DFT results

| compound | space group | method | inversion energy by r2SCAN (negative if inverted) [eV] |
|---|---|---|---|
| half-Heusler TaIrSn | - | r2SCAN with spin-orbit coupling | 1.88 |
| Cs3Bi | No. 225 | r2SCAN with spin-orbit coupling | 1.02 |
| BaMgSi | No. 62 | r2SCAN with spin-orbit coupling | 0.71 |
| NaCl-type SnS | - | r2SCAN with spin-orbit coupling | -0.64 |
| BeAs2 | No. 141 | r2SCAN with spin-orbit coupling | -0.26 |
| hexagonal Bi2Ge2Te5 | - | r2SCAN with spin-orbit coupling | 0.10 |
| Rb2CuSb | No. 63 | r2SCAN with spin-orbit coupling | 1.52 |
| KCuHfS3 | No. 63 | r2SCAN with spin-orbit coupling | 1.00 |